Computed values

| Compound | Symmetry | System | Method | Shortest Au–As bond length, q = -2 [Å] | Displacement of Au from the lattice site in charge state -2 [Å] |
|---|---|---|---|---|---|
| ordered In0.25Al0.75As | P-43m | substitutional gold impurity at the indium site (AuIn), ordered phase of the alloy | DFT-HSE06 | 2.53 | 0.02 |